* 4H-SiC, Pd-on-C substitution, 4H structure, h site of the C sublattice, defect charge +2, 1 × 10^20 defects per cm³, scattering by free carriers omitted, mean over directions: r²SCAN + T-matrix and Boltzmann transport (remark: this method missed its lab check on dopants that give free carriers; the defect's scattering is probably a little low) lattice thermal conductivity at 300 K (free paths limited by boundaries to 20 nm) 25.0 W/(m K), lattice thermal conductivity at 300 K (free paths limited by boundaries to 100 nm) 55.6 W/(m K), lattice thermal conductivity at 300 K (free paths limited by boundaries to 1000 nm) 99.3 W/(m K)